Simulation summary

1. gallium mononitride, Sc_Ga–V_N center, charge -1, spin 1, about Cs symmetry, nucleus: Ga with 3 N at 1.99 to 2.01 Å, 2.89 Å from the atom with the most spin, mean of 2 alike: PBEsol on HSE06 geometries (remark: the ground state is unsure) e²qQ/h for ⁶⁹Ga -9.82 MHz, atomic spin population (Voronoi partitioning) 0.251 electrons
2. monoclinic gallium sesquioxide, C_O–Ca_Ga center, charge 0, spin 1/2, on the O site with 3 Ga at a mean 1.91 Å and the Ga site with 6 O at a mean 2.00 Å, about C1 symmetry, nucleus: Ga with 6 O at 1.90 to 2.08 Å, 4.45 Å from the atom with the most spin: PBEsol on HSE06 geometries e²qQ/h for ⁶⁹Ga -10.6 MHz, atomic spin population (Voronoi partitioning) 0.003 electrons